Calculated properties

Q: What does RPBE on r²SCAN geometries give for Pd substituted at the Ti position in non-crystalline Ti₃₈B₂₅N₃₇ (site-averaged) (remark: not checked against measurements; a learned potential made the glass; some hops differ from the host atom's; sites were chosen for an easy hop of the host's atom)?
A: The binding energy to a neighbouring Ti vacancy (positive if they attract) is -0.15 eV and the activation energy of the vacancy hop relative to Ti's own (barrier difference less binding) is -0.16 eV.

Task: estimate the r2SCAN result for Pt on Ti's site in amorphous Ti35Al15N50 (mean over sites) (remark: not checked against measurements; a learned potential made the glass; some hops differ from the host atom's; only 1 site gave a value; sites were chosen for an easy hop of the host's atom).
Answer: binding energy to a neighbouring Ti vacancy (positive if they attract) -0.22 eV and activation energy of the vacancy hop relative to Ti's own (barrier difference less binding) 0.55 eV